First-principles data

Task: estimate the r2SCAN meta-GGA result for Ti-for-Al substitution at the Σ5 (310)[001] symmetric tilt grain boundary in IrAl of CsCl type (one solute per 0.85 nm² of GB, occupying the most loosely packed Al site) (remark: not checked against measurements).
Answer: segregation energy from a substitutional site in bulk IrAl (negative if bound) -0.60 eV